Calculations on the reaction P-O + H2O → P-OH + H-O of one molecule with one P-O bond in Si32P4O74 model of phosphosilicate glass with one phosphorus atom per eight silicon atoms (at one 1.58 Å bond picked for a low transition state and for a low product, with the attacked P bonded to 4 O, and the leaving O to 1 P and 1 Si at an angle of 147° to the bond) with r²SCAN+rVV10 (remark: this method missed its lab check on reaction energies; the glass is a bond-switching model; other bonds change too) yield a Gibbs free energy of reaction at 25 °C with each gas at 1 bar of -0.27 eV, a Gibbs free energy of reaction at 400 °C with each gas at 1 bar of 0.36 eV and a Gibbs free energy of reaction at 900 °C with each gas at 1 bar of 1.16 eV.
Calculations on interstitial O at the asymmetric 35.4° grain boundary (1 -4 1)/(-11 -4 5) (Σ27) in fcc Rh (site ranked 18 of 146 from the most stable by a learned potential, 1.09 solute atoms per nm²) with r2SCAN (remark: not checked against measurements) yield a segregation energy, E_seg = E(segregated) − E(most stable site in bulk Rh) of -1.45 eV.